FeSbO₄ [Cmmm, no. 65], neutral Sb monovacancy, simulation box of 24 atoms; r2SCAN0; theoretical largest energy gap near the Fermi level: 0.538 eV; theoretical E_LUMO − E_HOMO: 0.000 eV
Ni2Pt4Si3 [Amm2]; GGA-PBEsol; average distance between Ni and its 4 nearest neighbours: 2.565 Å
roquesite (CuInS₂), (110) surface, 5.9-Å-thick slab; PBE+D3 (remark: doubtful: it includes the strain energy of another functional's geometry); surface energy σ: 0.66 J m-2
Sn₃Ge₃Si₄ [Cm, no. 8], neutral Si monovacancy (next to 3 Ge and 1 Sn), 30-atom supercell, referenced to the pure elements; PET-MAD-S 1.6 (machine-learned potential); formation enthalpy: 2.16 eV